1. Cr₃C₂(001) on an AlSb(100) substrate: r2SCAN+rVV10 shortest film–substrate distance 2.15 angstrom, interface dipole 0.35 eV
2. β-MoTe₂(001) on a Zn₂SnO₄(101) [spinel (111)] substrate: r2SCAN+rVV10 shortest film–substrate distance 2.52 angstrom, interface dipole -0.27 eV
3. Fm-3m Yb(110) on F-43m GaN(110): r2SCAN+rVV10 shortest film–substrate distance 2.14 angstrom, interface dipole -2.11 eV
4. Ni₂Si(100) on a GeSe(100) substrate: r2SCAN+rVV10 shortest film–substrate distance 2.27 angstrom, interface dipole 0.41 eV
5. hexagonal YSi₂(10-10) on a ZnTe(100) substrate: r2SCAN+rVV10 shortest film–substrate distance 2.38 angstrom, interface dipole -0.23 eV
6. TiAl(110) on an AlGaAs₂(001) [zincblende (100)] substrate: r2SCAN+rVV10 shortest film–substrate distance 2.65 angstrom, interface dipole -0.54 eV
7. Nb₃Au(110) on a ZnPtF₆(01-12) substrate: r2SCAN+rVV10 shortest film–substrate distance 2.05 angstrom, interface dipole -2.69 eV
8. PtSi(101) on a BaS₃(101) substrate: r2SCAN+rVV10 shortest film–substrate distance 2.19 angstrom, interface dipole 0.75 eV
9. Bi₂Ir₂O₇(111) on a RbSmO₂(0001) substrate: r2SCAN+rVV10 shortest film–substrate distance 2.92 angstrom, interface dipole 4.09 eV
10. TiSi(110) on a MoSe₂(0001) substrate: r2SCAN+rVV10 shortest film–substrate distance 2.62 angstrom, interface dipole -0.35 eV
11. Ti₂AlC(0001) on an AlNbO₄(001) substrate: r2SCAN+rVV10 shortest film–substrate distance 2.00 angstrom, interface dipole 1.13 eV
12. MnPt(001) on a LaCuOSe(102) substrate: r2SCAN+rVV10 shortest film–substrate distance 2.14 angstrom, interface dipole 1.37 eV
13. P21/m Ta2Se3(10-1) on P63mc AlN(11-20): r2SCAN+rVV10 shortest film–substrate distance 2.73 angstrom, interface dipole -0.09 eV
14. R-3m Sr3V2O8(01-15) on Fd-3m C(100): r2SCAN+rVV10 shortest film–substrate distance 1.37 angstrom
15. ScRh₃(100) on a t-ZrO₂(001) substrate: r2SCAN+rVV10 shortest film–substrate distance 2.01 angstrom, interface dipole 0.34 eV
16. LaMg₃(100) on a Bi₂O₂Se(112) substrate: r2SCAN+rVV10 shortest film–substrate distance 2.23 angstrom, interface dipole -0.44 eV
17. Pt₂B(0001) on a CrN(100) substrate: r2SCAN+rVV10 shortest film–substrate distance 2.15 angstrom, interface dipole 1.52 eV
18. CrB(021) on a K₃P(0001) substrate: r2SCAN+rVV10 shortest film–substrate distance 1.92 angstrom, interface dipole 4.29 eV
19. NiSi₂(110) on an AgCuS(010) substrate: r2SCAN+rVV10 shortest film–substrate distance 2.17 angstrom, interface dipole -0.40 eV
20. Fm-3m NdSb(100) on F-43m CdS(110): r2SCAN+rVV10 shortest film–substrate distance 2.74 angstrom, interface dipole -0.71 eV
21. I4/mcm Hf2Si(101) on P63/mmc MoS2(0001): r2SCAN+rVV10 shortest film–substrate distance 2.48 angstrom, interface dipole -1.37 eV
22. CuAl₂(101) on a Cu₂HgGeS₄(110) substrate: r2SCAN+rVV10 shortest film–substrate distance 2.24 angstrom, interface dipole -0.73 eV
23. PaN(100) on a BP(110) substrate: r2SCAN+rVV10 shortest film–substrate distance 2.57 angstrom, interface dipole -2.67 eV
24. tetragonal YSi₂(101) on a CaWO₄(101) substrate: r2SCAN+rVV10 shortest film–substrate distance 2.25 angstrom, interface dipole 0.85 eV
25. Fm-3m ZrC(100) on P6/mmm Li3N(10-10): r2SCAN+rVV10 shortest film–substrate distance 2.01 angstrom, interface dipole 2.36 eV
26. Ta₂N(11-2-1) on a SnSe(111) (Cmcm) substrate: r2SCAN+rVV10 shortest film–substrate distance 2.42 angstrom, interface dipole 0.29 eV
27. P63/mcm Zr5Ge3(10-10) on F-43m SiGe(110): r2SCAN+rVV10 shortest film–substrate distance 2.58 angstrom, interface dipole -1.02 eV
28. Tl(0001) on a Te₂SO₇(110) substrate: r2SCAN+rVV10 shortest film–substrate distance 2.47 angstrom, interface dipole -1.83 eV
29. Pt₂Si(100) on a cubic CdSe(100) substrate: r2SCAN+rVV10 shortest film–substrate distance 2.44 angstrom, interface dipole -0.73 eV
30. Pm-3m VTc(110) on I-42d CuBS2(101): r2SCAN+rVV10 shortest film–substrate distance 2.34 angstrom, interface dipole 0.68 eV
31. NbP(101) on a cubic CdSe(110) substrate: r2SCAN+rVV10 shortest film–substrate distance 2.58 angstrom, interface dipole 0.06 eV
32. Pm-3m TaIr3(100) on P213 FeSi(100): r2SCAN+rVV10 shortest film–substrate distance 2.22 angstrom, interface dipole 0.46 eV